Simulation summary

a Si dangling bond (backed by three N) with added Cl near the interface of SiO2 on Si3N4 (model 2), 2.3 Å into the amorphous Si3N4 from interface 1 by HISS (remark: one site in one model; shallow levels aren't counted; a lower structure may be missing) → thermodynamically stable charge state for all Fermi levels in the gap of amorphous Si<sub>3</sub>N<sub>4</sub> 0.00 e